First-principles data

Within vdW-DF-C09, the (101) surface of scheelite SrWO4 (I41/a) (9.8 Å film) is found to have a conduction band minimum below the vacuum level of 1.0 eV.
Within DFT (PBEsol), the SrInClBr2(0 1 0) surface (P21/m, #11) (thickness t = 7.1 Å) is found to have a conduction band minimum below the vacuum level of 2.1 eV.
Si substituting for Sb (Si_{Sb}) (site 1 of 2) in MnCoSb (Fm-3m, #225) (1 of 8 replaced) was studied in MVS, where its electronic DOS in a window of about ±0.4 eV centered on the Fermi energy equals 0.427 states/eV per atom, its spin polarization around the Fermi energy equals 15.04 %, its total spin moment per cell equals 31.5 Bohr magnetons and its maximum spin magnetic moment on a single atom equals 3.778 Bohr magnetons.
Pd8As2P (P-1) was studied in HSE06 hybrid DFT, where its electronic DOS in a window of about ±0.4 eV centered on the Fermi energy equals 0.251 states/eV per atom.
Within r2SCAN meta-GGA, Ga substituting for Si (Ga_{Si}) (site 9 of 10) in Sn3GeSi10 (Cm, #8) (1 of 50 replaced) is found to have a substitution energy of -0.2 eV.
Within HSE06+D3(BJ), a 2D sheet of HfSnS2Te2 (P2/m, #10) (1 ML) (remark: doubtful) is found to have an electron work function of 5.4 eV.
A (001) thin film of NiSi (≈8 Å thick, Ni → Pt substitution at the outermost Ni sites) was studied in DFT (PBEsol), where its average distance from each atom to its closest neighbor equals 2.287 Å, its height difference Δz between the highest and lowest atoms equals 7.530 Å and its separation between a replacement atom and the closest atom in the rest of the thin film equals 2.387 Å.
Within HSE06 hybrid DFT, the Zr2N2O(1 0 1) surface (I4/mmm, #139) (thickness t = 11.3 Å) is found to have a conduction band minimum below the vacuum level of 2.4 eV.